Calculated properties

C12H14N4O2 (P21/c) (3 GPa) was studied in rVV10 (remark: doubtful), where its hole eff. mass (directional harmonic avg.) equals 6.275 m₀.
Hg3HfSe2Br6 (P21/c) (applied [100]–[010] shear of +3.38%) was studied in r2SCAN meta-GGA (remark: doubtful), where its hole eff. mass (directional harmonic avg.) equals 1.736 m₀.
YZnAsO (P4/nmm) was studied in LDA+SOC, where its hole eff. mass (directional harmonic avg.) equals 0.293 m₀.
Within r2SCAN meta-GGA, rhombohedral BiFeO3 (R3c) (+4.5% shear strain between [1-100] and [0001]) (remark: doubtful) is found to have a hole eff. mass (directional harmonic avg.) of 1.287 m₀.